orthorhombic Ba4FeTaO8 in Cmmm, No. 65 was studied in r²SCAN, where its calculated density equals 6.85 g/cm3, its decomposition energy (negative if stable) equals -29 meV atom⁻¹ and its atomisation energy per atom equals 6.02 eV per atom.
Within r²SCAN, GdCu5Al7 in Imm2 is found to have a calculated density of 5.78 g/cm3, a decomposition energy (negative if stable) of -13 meV atom⁻¹, an atomisation energy per atom of 4.11 eV per atom and a Fermi-level density of states of 0.23 per eV per atom.
Within r²SCAN, tetragonal CrGa2 in I4/mmm, No. 139 is found to have a volume of 15.7 Å³ per atom.
Within HSE, cubic CaCu6O8 in Fm-3m, No. 225 is found to have a ΔH_f of -0.86 eV per atom.
hexagonal HfN in P6_3/mmc, No. 194 was studied in r²SCAN, where its net magnetic moment μ equals 0.00 Bohr magnetons per atom.
The (110) face of monoclinic N2S3O5 in P2_1/c, No. 14 was studied in r2SCAN+rVV10, where its surface energy σ equals 0.18 J/m².
Within r²SCAN, Ca3MoO6 in P21/c is found to have a volume of 12.8 Å³ per atom.
BaSr(O2)2 in C2/m was studied in r²SCAN, where its shear modulus equals 26 GPa and its elastic modulus equals 67 GPa.